First-principles data

| Compound | System | Method | Remark | Energy above the lowest structure found for this film [meV per cation] |
|---|---|---|---|---|
| T-phase (P42/nmc) HfO2 (110) film with 6 layers of metal ions and vacuum on both sides | indexed on a 3.6 × 3.6 × 5.2 Å cell, with 2 × (O replaced by NH) on each face per 26 Å² cell | r2SCAN+rVV10 | not checked against measurements; it may have no barrier to the lower form; only metastable | 171 |
| a free-standing (111) film of 2 cation layers cut from monoclinic (P21/c) Hf0.5Zr0.5O2 | Hf and Zr in alternate planes, with 4 × (O replaced by 2 F) on each face per 49 Å² cell | r2SCAN+rVV10 | not checked against measurements; it may have no barrier to the lower form; only metastable | 40 |